Calculated properties

Within DD-RSH-CAM, Ti at an interstitial site in diamond-cubic germanium in Fd$\bar{3}$m, no. 227 is found to have a r$_{min}$(Ti–Ge), charge state q = +2 of 2.58 Å and a r$_{min}$(Ti–Ge), charge state q = +1 of 2.57 Å.
Within r²SCAN+rVV10, the reaction MoCl5 → MoCl4* + Cl* at a full inhibitor layer of butanethiol (bound by BuSH → C4H9S* + ½ H2; 5.6 per nm²), less one molecule per cell, on bare TiN(100) surface (1.78 nm² supercell) (remark: other bonds change too; the inhibitors move aside, over an unknown barrier; the reference layer relaxed to a lower form) is found to have an atoms-in-molecules (AIM) charge of the reacting Ti atom at the transition state of 1.96 e, an atoms-in-molecules (AIM) charge of the reacting Mo atom at the transition state of 1.24 e and an atoms-in-molecules (AIM) charge of the reacting Cl atom at the transition state of -0.62 e.
Within optB88-vdW//rev-vdW-DF2, loss of one H atom from adsorbed CHNH$_{2}$ to the surface, forming CNH$_{2}$* and H*, on Si-terminated MoSi$_{2}$(112) in the tetragonal phase (remark: not checked against measurements; the surface itself rearranges) is found to have a ΔE$_{rxn}$ (species adsorbed separately) of -0.19 eV.
The reaction [C2H5O]* + Hf(OtBu)4 → OtBu* + [C2H5O]Hf(OtBu)3 (Hf(OtBu)4 = tetrakis(tert-butoxo)hafnium) at a full inhibitor layer of ethanol (bound by EtOH + OH* → C2H5O* + H2O; 5.9 per nm²) on amorphous HfO$_{2}$ with 6.7×10¹⁴ OH/cm² (supercell area 1.19 nm², p$_{gas}$ = 10 Pa) was studied in transition-state theory on r²SCAN+rVV10 (remark: not checked against measurements; crowded by its periodic images; from a constrained structure, not a true saddle; one patch of a glass that a learned potential made; the constraint may raise the top; with estimated vibrations), where its activation energy of the reaction from the adsorbed state, from the local Arrhenius slope at 250 °C equals 2.85 eV, its log₁₀ of the Arrhenius prefactor for the surface reaction starting from the adsorbed state, in s⁻¹, at 250 °C equals 8.8 and its lg(k/s⁻¹) for the reaction starting from the adsorbed state, 250 °C equals -18.7.